We ran r²SCAN with the coupling to phonons on YMgRh₄ (space group F4̄3m) and found that its electronic specific heat coefficient γ calculated with r2SCAN is 13.33 mJ/(mol K²). When Hg₃Pb₄ (space group I4̄3d) is calculated with a learned potential, Reuss's bound at 300 K, on a structure that the potential relaxed and DFT didn't, the Reuss bulk modulus at 300 K from a machine-learning interatomic potential is 43.6 GPa.